AgCuCoSn in Pmmm, shear strain of +3% between the [010] and [100] directions by r²SCAN (remark: without LO-TO splitting) -> highest zone-center phonon frequency 218 cm-1
RbLiTeBr₄Cl₂ in C2 by r²SCAN (remark: without LO-TO splitting) -> highest zone-center phonon frequency 278 cm-1
C9H11NO3 in P1, at 1 GPa by PET-MAD-S 1.6+D3(BJ) (machine-learned potential) (remark: without LO-TO splitting) -> highest zone-center phonon frequency 3374 cm-1
Ti₄CrMoFe₂ in P4/mmm by PET-OMat-S (machine-learned potential) (remark: without LO-TO splitting) -> highest zone-center phonon frequency 321 cm-1
K₅CoSeO₂ in P4/mmm by MACE-MPA-0 (machine-learned potential) (remark: without LO-TO splitting) -> highest zone-center phonon frequency 658 cm-1
ZrHg₂Sb in I4̄m2 by GGA-PBEsol (remark: without LO-TO splitting) -> highest zone-center phonon frequency 141 cm-1
Eu₂H₃I in P3̄m1 by r²SCAN (remark: without LO-TO splitting) -> highest zone-center phonon frequency 995 cm-1
Ti₄N₃ in I4/mmm by SevenNet-0 (machine-learned potential) (remark: without LO-TO splitting) -> highest zone-center phonon frequency 616 cm-1
K2Ta2Se3S in P3m1 by GGA-PBEsol (remark: without LO-TO splitting) -> highest zone-center phonon frequency 366 cm-1
FeCoPtNi in Pmmm by EAM (force field) (remark: without LO-TO splitting) -> highest zone-center phonon frequency 278 cm-1
Ni₂Co₄Al₃ in P3̄m1 by SevenNet-l3i5 (machine-learned potential) (remark: without LO-TO splitting) -> highest zone-center phonon frequency 372 cm-1
Ti8Ni in I4/mmm by GGA-PBEsol (remark: without LO-TO splitting) -> highest zone-center phonon frequency 267 cm-1
NiCu6Al7 in P2/m by GGA-PBEsol (remark: without LO-TO splitting) -> highest zone-center phonon frequency 335 cm-1
RhCu₂ in Cmcm by GGA-PBEsol (remark: without LO-TO splitting) -> highest zone-center phonon frequency 255 cm-1
Mg2Pb4I11Br in Pm by rVV10 (remark: without LO-TO splitting) -> highest zone-center phonon frequency 234 cm-1
PtCu3 in Pm-3m by GGA-PBEsol (remark: without LO-TO splitting) -> highest zone-center phonon frequency 241 cm-1
PoSe₂ in R3̄m by LDA (remark: without LO-TO splitting) -> highest zone-center phonon frequency 202 cm-1
Cd5Se4Te in R3m by PET-MAD-S 1.6 (machine-learned potential) (remark: without LO-TO splitting) -> highest zone-center phonon frequency 194 cm-1
Ba₂AuN in R3m by GGA-PBEsol (remark: without LO-TO splitting) -> highest zone-center phonon frequency 338 cm-1
MgYAg2 in P63/mmc by MACE-MPA-0 (machine-learned potential) (remark: without LO-TO splitting) -> highest zone-center phonon frequency 214 cm-1
La₂Rh₄CoAs₃ in P4̄m2 by MACE-MPA-0 (machine-learned potential) (remark: without LO-TO splitting) -> highest zone-center phonon frequency 224 cm-1
In5AlP4Sb2 in P3m1 by SevenNet-l3i5 (machine-learned potential) (remark: without LO-TO splitting) -> highest zone-center phonon frequency 408 cm-1
CsZnInCl₆ in P312 by r²SCAN (remark: without LO-TO splitting) -> highest zone-center phonon frequency 279 cm-1
Pd₂AuIn in P4/mmm by HSE06 (remark: without LO-TO splitting) -> highest zone-center phonon frequency 179 cm-1